Calculated properties

formula	space group	system	functional	result
La₂SbP	R3̄m, rhombohedral	(101̄4) face	r2SCAN+rVV10	work function 3.78 eV
Ca26PdS27	I4/mmm	-	DFT (r2SCAN)	atomic volume 22.9 Å³ per atom
CaDyNi₄	F4̄3m, cubic	(111) face	RPBE	DFT (RPBE) adsorption energy for N* -0.91 eV
CsRh₃Pb₅	P6/mmm, hexagonal	-	DFT (PBE)	atomic volume 31.1 Å³ per atom